Computed values

r²SCAN ΔSCF on HSE06 geometries gives an In atom (bonded to 5 O at 2.08 to 2.15 Å; 3.3 Å from the defect's centre; 1.4 Å into the amorphous In2O3 from the interface) at an O vacancy with 2 La in place of 2 Hf beside it (charge +2; 1.5 Å into the amorphous HfO2 from the interface) in a stack of a-HfO2/a-In2O3 stack (remark: atoms' shifts narrowly missed their lab check; one small model of the interface; includes a wider rearrangement of the stack) a core-level shift (CLS) of In 3d from its mean binding energy inside the pristine (defect-free) amorphous In2O3 of 0.30 eV.
hybrid DFT (HSE06) predicts that near-interfacial O_i defect in an a-Al2O3/a-SiO2 stack (d = 2.7 Å from interface 1 into a-Al2O3, first shell: 1 Al / 1 Si (charge 0), 3 Al (charge -2)) (remark: one site in one model; the defect moves or rebonds away from this site) has a net spin moment, q = 0 of 0.00 μB, a nearest-neighbor distance of the O atom, to Si, charge state 0 of 1.632 Å and an IAO-based partial atomic charge on O at total charge 0 of -0.91 e.
LAK on r²SCAN geometries gives an O atom (bonded to 2 In and 2 Zn; 3.85 Å from the defect) at an O vacancy (charge +2; the missing O was bonded to 3 In and 1 Zn; nearest metals In at 2.0 Å, Zn at 2.3 Å, In at 2.4 Å, In at 2.7 Å and In at 3.5 Å) in amorphous In-Zn-O with In:Zn = 1:3 (remark: such values missed their lab check; a learned potential made the glass; includes a lasting rearrangement of the glass) a ¹⁷O NMR quadrupolar coupling parameter C_Q of 1.53 MHz.
optB88-vdW//rev-vdW-DF2 predicts that the reaction SiH2N(C(CH3)(NCH3))(CH3)* → SiHN(C(CH3)(NCH3))(CH3)* + H* on Ni/Si-terminated NiSi(010) (axes b < a < c) (remark: the same calculation in rev-vdW-DF2 missed its lab check; the surface itself rearranges; the saddle is mainly another motion than the bond's breaking) has a forward barrier Ea,fwd, referenced to the adsorbed reactant of 0.12 eV.